{"compound": "RuPt4", "system": "film with its surfaces parallel to the (001) planes, slab thickness ca. 14 Å, Miller indices {110} in the underlying cubic lattice, Ni substitution at the outermost Pt positions", "method": "DFT-PBEsol", "mean distance to the nearest neighbour [Å]": 2.554, "height between the outermost atoms [Å]": 11.65, "distance from a replaced site to the nearest atom of the rest of the film [Å]": 2.393}
{"compound": "ordered RbCl0.5I0.5(110) surface", "space_group": "No. 123", "system": "14.6 Å thick", "method": "DFT-r2SCAN", "mean distance to the nearest neighbour [Å]": 3.483, "distance between the film's outermost nuclei [Å]": 12.54, "shortest distance between two atoms [Å]": 3.285}
{"compound": "ordered SnS0.5Se0.5(100) surface", "space_group": "No. 31", "system": "6.2 Å thick", "method": "DFT-PBEsol", "mean distance to the nearest neighbour [Å]": 2.558, "distance between the film's outermost nuclei [Å]": 3.946, "shortest distance between two atoms [Å]": 2.415}
{"compound": "BaNa2S2(11-20) surface", "space_group": "No. 164", "system": "6.8 Å thick", "method": "DFT-r2SCAN", "mean distance to the nearest neighbour [Å]": 2.818, "distance between the film's outermost nuclei [Å]": 4.433, "shortest distance between two atoms [Å]": 2.696}
{"compound": "metacinnabar (HgS)", "system": "(110) facet, 16.6 Å thick", "method": "DFT-r2SCAN", "mean distance to the nearest neighbour [Å]": 2.503, "distance between the film's outermost nuclei [Å]": 15.00, "shortest distance between two atoms [Å]": 2.495}
{"compound": "Rb2LiFeF6(11-20) surface", "space_group": "No. 164", "system": "12.1 Å thick", "method": "DFT-PBE", "mean distance to the nearest neighbour [Å]": 2.114, "distance between the film's outermost nuclei [Å]": 11.56, "shortest distance between two atoms [Å]": 1.839}
{"compound": "Ge2N2O(010) surface", "space_group": "No. 36", "system": "8.8 Å thick", "method": "DFT-PBE", "mean distance to the nearest neighbour [Å]": 1.785, "distance between the film's outermost nuclei [Å]": 7.368, "shortest distance between two atoms [Å]": 1.731}
{"compound": "GaAlB2N4(010) surface", "space_group": "No. 8", "system": "7.1 Å thick", "method": "DFT-PBEsol", "mean distance to the nearest neighbour [Å]": 1.606, "distance between the film's outermost nuclei [Å]": 6.056, "shortest distance between two atoms [Å]": 1.447}
{"compound": "ScCoTeSe(11-20) surface", "space_group": "No. 156", "system": "3.7 Å thick", "method": "DFT (LDA)", "mean distance to the nearest neighbour [Å]": 2.415, "distance between the film's outermost nuclei [Å]": 2.813, "shortest distance between two atoms [Å]": 2.286}
{"compound": "beta-ZrNCl", "system": "nanosheet, number of layers: 1", "method": "r2SCAN+D3(BJ)", "mean distance to the nearest neighbour [Å]": 2.338, "height between the outermost atoms [Å]": 6.234, "lattice constant a [Å]": 3.603}
{"compound": "Mg2SnSiN4(100) surface", "space_group": "No. 82", "system": "4.7 Å thick", "method": "DFT-PBE", "mean distance to the nearest neighbour [Å]": 1.904, "distance between the film's outermost nuclei [Å]": 2.543, "shortest distance between two atoms [Å]": 1.750}
{"compound": "CuZn(11-20) surface", "space_group": "No. 166", "system": "6.6 Å thick", "method": "DFT-PBEsol", "mean distance to the nearest neighbour [Å]": 2.500, "distance between the film's outermost nuclei [Å]": 5.314, "shortest distance between two atoms [Å]": 2.445}
{"compound": "MgZn2Te3(11-20) surface", "space_group": "No. 156", "system": "6.7 Å thick", "method": "DFT-PBE", "mean distance to the nearest neighbour [Å]": 2.654, "distance between the film's outermost nuclei [Å]": 4.970, "shortest distance between two atoms [Å]": 2.610}
{"compound": "HfSiO4", "space_group": "I41/amd", "system": "(110) surface, 11.6 Å film", "method": "DFT-PBEsol", "mean distance to the nearest neighbour [Å]": 1.716, "distance between the film's outermost nuclei [Å]": 11.18, "shortest distance between two atoms [Å]": 1.622}
{"compound": "GaAlS3(010) surface", "space_group": "No. 9", "system": "6.4 Å thick", "method": "DFT-r2SCAN", "mean distance to the nearest neighbour [Å]": 2.233, "distance between the film's outermost nuclei [Å]": 4.901}
{"compound": "half-Heusler ScNiSb", "space_group": "F-43m", "system": "(110) surface, 6.4 Å film", "method": "DFT-PBEsol", "mean distance to the nearest neighbour [Å]": 2.531, "distance between the film's outermost nuclei [Å]": 4.541, "shortest distance between two atoms [Å]": 2.439}
{"compound": "FeTeSe(100) surface", "space_group": "No. 31", "system": "9.3 Å thick", "method": "DFT-PBEsol", "remark": "doubtful", "mean distance to the nearest neighbour [Å]": 2.321, "distance between the film's outermost nuclei [Å]": 7.623, "shortest distance between two atoms [Å]": 2.211}
{"compound": "AuSn4", "system": "film with its surfaces parallel to the (001) planes, t ≈ 10 Å, outermost Sn atoms replaced with Bi", "method": "DFT-PBEsol", "mean distance to the nearest neighbour [Å]": 2.801, "height between the outermost atoms [Å]": 8.582, "distance from a replaced site to the nearest atom of the rest of the film [Å]": 2.798}
{"compound": "TiSn2Se6", "space_group": "R-3", "system": "sheet, 1 layer", "method": "PBE+D3(BJ)", "mean distance to the nearest neighbour [Å]": 2.622, "height between the outermost atoms [Å]": 3.150, "lattice constant a [Å]": 6.490}
{"compound": "AlNbO4(010) surface", "space_group": "No. 60", "system": "16.9 Å thick", "method": "DFT-r2SCAN", "mean distance to the nearest neighbour [Å]": 1.848, "distance between the film's outermost nuclei [Å]": 15.73, "shortest distance between two atoms [Å]": 1.764}
{"compound": "SiC(100) surface", "space_group": "No. 40", "system": "4.3 Å thick", "method": "DFT-PBEsol", "mean distance to the nearest neighbour [Å]": 1.739, "distance between the film's outermost nuclei [Å]": 4.277, "shortest distance between two atoms [Å]": 1.544}
{"compound": "ScZnAlO4(11-20) surface", "space_group": "No. 160", "system": "6.4 Å thick", "method": "DFT (LDA)", "mean distance to the nearest neighbour [Å]": 1.867, "distance between the film's outermost nuclei [Å]": 5.104, "shortest distance between two atoms [Å]": 1.759}
{"compound": "RuTe2", "space_group": "Pa-3", "system": "(001) surface, 9.6 Å film", "method": "DFT-r2SCAN", "mean distance to the nearest neighbour [Å]": 2.583, "distance between the film's outermost nuclei [Å]": 8.012, "shortest distance between two atoms [Å]": 2.525}
{"compound": "Mg2ZnO3", "system": "(001) film, about 9 Å thick ({110} on the underlying cubic axes), with Ca for the outermost Mg", "method": "DFT-PBE", "mean distance to the nearest neighbour [Å]": 2.126, "height between the outermost atoms [Å]": 7.760, "distance from a replaced site to the nearest atom of the rest of the film [Å]": 2.138}
{"compound": "BiSb3Se2S2Te2", "system": "nanosheet", "method": "DFT-PBE", "mean distance to the nearest neighbour [Å]": 2.809, "height between the outermost atoms [Å]": 7.279, "lattice constant a [Å]": 4.117, "lattice constant b [Å]": 7.161, "mean distance from Se to its 3 nearest neighbours [Å]": 2.840, "mean distance from S to its 3 nearest neighbours [Å]": 2.724}
{"compound": "BaSnS2", "system": "film with its surfaces parallel to the (010) planes, t ≈ 12 Å, outermost Ba atoms replaced with Pb", "method": "DFT-PBEsol", "mean distance to the nearest neighbour [Å]": 2.641, "height between the outermost atoms [Å]": 8.760, "distance from a replaced site to the nearest atom of the rest of the film [Å]": 2.667}
{"compound": "zinc-blende CdS", "space_group": "F-43m", "system": "(110) surface, 10.3 Å film", "method": "DFT-r2SCAN", "mean distance to the nearest neighbour [Å]": 2.502, "distance between the film's outermost nuclei [Å]": 8.614, "shortest distance between two atoms [Å]": 2.464}
{"compound": "CuInTe2", "space_group": "No. 115", "system": "nanosheet, 2-layer-thick film", "method": "PBE+D3(BJ)", "mean distance to the nearest neighbour [Å]": 2.792, "height between the outermost atoms [Å]": 9.622, "mean spacing of the layers [Å]": 5.966}
{"compound": "BaZnO2(10-10) surface", "space_group": "No. 152", "system": "17.0 Å thick", "method": "DFT-PBEsol", "mean distance to the nearest neighbour [Å]": 2.083, "distance between the film's outermost nuclei [Å]": 16.18, "shortest distance between two atoms [Å]": 1.839}
{"compound": "akimotoite (MgSiO3)", "space_group": "R-3", "system": "(0001) surface, 9.1 Å film", "method": "DFT-PBE", "mean distance to the nearest neighbour [Å]": 1.829, "distance between the film's outermost nuclei [Å]": 7.450, "shortest distance between two atoms [Å]": 1.765}
{"compound": "In4AlGaAs6", "space_group": "Cm", "system": "(010) surface, 6.3 Å film", "method": "DFT-r2SCAN", "mean distance to the nearest neighbour [Å]": 2.540, "distance between the film's outermost nuclei [Å]": 4.525, "shortest distance between two atoms [Å]": 2.501}
{"compound": "CoNiAl2(100) surface", "space_group": "No. 4", "system": "4.6 Å thick", "method": "DFT-PBE", "mean distance to the nearest neighbour [Å]": 2.372, "distance between the film's outermost nuclei [Å]": 3.007, "shortest distance between two atoms [Å]": 2.335}